{"formula": "cyclo[CH2CH2CHCHCH] adsorbed on Al-terminated γ-TiAl(110)", "xc": "r2SCAN+rVV10//rev-vdW-DF2", "remark": "the same calculation in rev-vdW-DF2 missed its lab check; the slab's lower magnetic state isn't used", "formation energy (against CH4(g) and H2(g)) [eV]": 5.45}
{"formula": "Ta((CH3)3CN)(CH3NCH2)(N(CH3)2)2 adsorbed on Al-terminated Al3Ta(110)", "xc": "optB88-vdW//rev-vdW-DF2", "remark": "the same calculation in rev-vdW-DF2 missed its lab check", "formation energy (against Ta(s), CH4(g), NH3(g) and H2(g)) [eV]": 4.68}
{"formula": "ring fragment cyclo[C(CH2CH3)(SiI2)CHCHCHCH] adsorbed on the Si-terminated CoSi2(111) facet", "xc": "optB88-vdW//rev-vdW-DF2", "remark": "the same calculation in rev-vdW-DF2 missed its lab check; some starts fell apart, so it may be short-lived", "formation energy (against CH4(g), SiH4(g), HI(g) and H2(g)) [eV]": 4.16}
{"formula": "Cl_O defect in a-Ga-Zn-O (Ga/Zn = 1/1)", "case": "for EF at the conduction band minimum and ½Cl2 and ½O2 reservoirs, at the oxygen site formerly bound to gallium at 1.84 and 1.89 Å and zinc at 1.91 Å", "xc": "DD-PBE0", "remark": "a learned potential made the glass; not checked against measurements; one site in one model", "formation energy (charge +1) [eV]": 3.04}
{"formula": "SiClF adsorbed on Si-terminated tetragonal MoSi2(112)", "xc": "optB88-vdW//rev-vdW-DF2", "remark": "the same calculation in rev-vdW-DF2 missed its lab check", "formation energy (against HF(g), SiH4(g), HCl(g) and H2(g)) [eV]": -2.65}
{"formula": "peroxide O-O bond arising from self-trapping of holes (net charge +2) in amorphous In-Ga-Zn-O with [In]:[Ga]:[Zn] = 2:1:1", "case": "localized within a few Å of an O site at the valence band maximum, originally coordinated by one Ga (1.84 Å) and two Zn (1.87, 1.89 Å), Fermi level at the CBM, referenced to the defect-free film", "xc": "HISS", "remark": "a learned potential made the glass; not checked against measurements, and a related check on crystals missed; one site in one model", "formation energy (charge +2) [eV]": 3.50}
{"formula": "PH/Ir(111)", "xc": "r2SCAN+rVV10//rev-vdW-DF2", "remark": "the same calculation in rev-vdW-DF2 missed its lab check", "formation energy (against PH3(g) and H2(g)) [eV]": -2.62}
{"formula": "cyclo[CH(O)CH2CH2CHCHCH] adsorbed on Ru(10-11)", "xc": "r2SCAN+rVV10//rev-vdW-DF2", "remark": "the same calculation in rev-vdW-DF2 missed its lab check", "formation energy (against H2O(g), CH4(g) and H2(g)) [eV]": 4.53}
{"formula": "Al/Ni-terminated NiAl(110) with adsorbed CH3C(CH3)N", "xc": "rev-vdW-DF2", "remark": "this method missed its lab check", "formation energy (against CH4(g), NH3(g) and H2(g)) [eV]": 2.04}
{"formula": "H_i near the a-HfO2/a-In3GaZn2O8 interface", "case": "host a-In3GaZn2O8, depth from interface 2: 3.6 Å, bonded neighbors: 1 O at q = +1, 1 In at q = -1, Fermi level: VBM of a-In3GaZn2O8, reservoir: H2 molecules", "xc": "HISS", "remark": "one site in one model; not checked against measurements", "formation energy (charge +1) [eV]": -3.34, "formation energy (charge -1) [eV]": 4.60}
{"formula": "TaN (tantalum(III) nitride)", "sg": "P-6m2, no. 187", "case": "neutral Ta monovacancy (V_Ta), element-rich limits at μi = μi(pure element) or where a vacancy formation energy reaches zero, other compounds neglected", "xc": "PBEsol on r2SCAN geometries", "remark": "not checked against measurements", "formation energy (Ta-rich) [eV]": 3.68, "formation energy (N-rich) [eV]": 1.01}
{"formula": "H(ads) on Mo(110) with an existing (CH3)3CN coverage of 1.7 nm⁻²", "case": "1.75 nm² of surface per periodic cell", "xc": "RPBE//rev-vdW-DF2", "remark": "the same calculation in rev-vdW-DF2 missed its lab check on clean surfaces", "formation energy (against H2(g)) [eV]": -0.63}
{"formula": "Rh(CH2CHCH2)2/Rh(211)", "xc": "rev-vdW-DF2", "remark": "this method missed its lab check", "formation energy (against Rh(s), CH4(g) and H2(g)) [eV]": 3.59}
{"formula": "O_i defect in amorphous In-Ga oxide, cation ratio In:Ga = 1:2", "case": "at a site where it rests at charge 0 as a peroxide ion, with O bonded to Ga at 1.95 Å, In at 2.31 Å, In at 2.54 Å, and O bonded to In at 2.19 Å, In at 2.22 Å, In at 2.49 Å, Fermi level at the conduction band minimum, against ½O2", "xc": "r2SCAN", "remark": "a learned potential made the glass; not checked against measurements, and a related check on crystals missed; one site in one model", "formation energy (charge 0) [eV]": 0.90, "formation energy (charge -2) [eV]": -1.57}
{"formula": "star-C4 adsorbed on Al/Co-terminated CoAl(110)", "case": "star-C4: three bare carbon atoms around a fourth", "xc": "rev-vdW-DF2", "remark": "this method missed its lab check; the program warned about an electronic state", "formation energy (against CH4(g) and H2(g)) [eV]": 7.84}
{"formula": "molecular O2 trapped interstitially in an amorphous In/Ga/Zn oxide, In:Ga:Zn = 5:1:6", "case": "EF = E_CBM, with respect to O2(g), site bordering a void, geometry at charge 0: spin-triplet O2, both O atoms without metal bonds", "xc": "HSE06", "remark": "a learned potential made the glass; not checked against measurements, and a related check on crystals missed; without dispersion; one site in one model; includes a lasting rearrangement of the glass", "formation energy (charge -2) [eV]": 0.18}
{"formula": "N_O defect in melt-quenched amorphous InGaZnO4 (quench rate: 270 K/ps)", "case": "O site, d(O–Zn) = 1.87, 1.98 Å and d(O–In) = 2.08, 2.22 Å in the defect-free cell, EF = E_CBM, chemical potentials from ½N2 and ½O2", "xc": "HSE06", "remark": "a learned potential made the glass; not checked against measurements, and a related check on crystals missed; one site in one model; includes a lasting rearrangement of the glass", "formation energy (charge +1) [eV]": 5.37}
{"formula": "a-InGaZnO (In:Ga:Zn = 1:3:2) with one O atom replaced by N", "case": "EF = E_CBM, chemical potentials from ½N2 and ½O2, O site with bonds of 1.85 Å to Ga, 2.06 and 2.12 Å to In and 2.47 Å to Zn before substitution", "xc": "DD-PBE0", "remark": "a learned potential made the glass; not checked against measurements, and a related check on crystals missed; one site in one model", "formation energy (charge +1) [eV]": 6.94, "formation energy (charge -1) [eV]": 3.18}
{"formula": "molecular N2 trapped interstitially in an amorphous In/Ga/Zn oxide, In:Ga:Zn = 2:1:3", "case": "for EF at the CB minimum and a reservoir of N2 gas, at the edge of a void where it settles at charge 0 as undissociated N2, one N having zero metal coordination and its partner attached to Zn at 2.48 Å", "xc": "HSE06", "remark": "a learned potential made the glass; not checked against measurements; without dispersion; one site in one model", "formation energy (charge 0) [eV]": 2.20}
{"formula": "N_O defect in a-In-Ga-O (In/Ga = 1/5)", "case": "O site, pre-defect bonds to Ga of 1.84/1.84/1.92 Å, EF = EC, vs. ½N2 and ½O2", "xc": "r2SCAN", "remark": "a learned potential made the glass; not checked against measurements, and a related check on crystals missed; one site in one model", "formation energy (charge -1) [eV]": 3.34}
{"formula": "PH2/Pt(111)", "xc": "r2SCAN+rVV10//rev-vdW-DF2", "remark": "the same calculation in rev-vdW-DF2 missed its lab check", "formation energy (against PH3(g) and H2(g)) [eV]": -2.44}
{"formula": "cyclo[CH(SiCl2)CHCHCHCH] on Si-terminated PtSi(011) (axes b < a < c)", "xc": "optB88-vdW//rev-vdW-DF2", "remark": "the same calculation in rev-vdW-DF2 missed its lab check", "formation energy (against HCl(g), SiH4(g), CH4(g) and H2(g)) [eV]": 1.75}
{"formula": "SiBr2N(CH3)2 adsorbed on Si-terminated ZrSi2(021) (axes c < a < b)", "xc": "optB88-vdW//rev-vdW-DF2", "remark": "the same calculation in rev-vdW-DF2 missed its lab check", "formation energy (against CH4(g), NH3(g), SiH4(g), HBr(g) and H2(g)) [eV]": -1.68}
{"formula": "Cl_i defect in amorphous In-Zn oxide, cation ratio In:Zn = 2:1", "case": "at a site where it rests at charge -1 as a chloride ion, with Cl bonded to Zn at 2.38 Å, Zn at 2.39 Å, In at 2.67 Å, Fermi level at the conduction band minimum, against ½Cl2", "xc": "HSE06 (relaxed in HSE06)", "remark": "a learned potential made the glass; not checked against measurements; one site in one model; includes a lasting rearrangement of the glass", "formation energy (charge -1) [eV]": -0.06}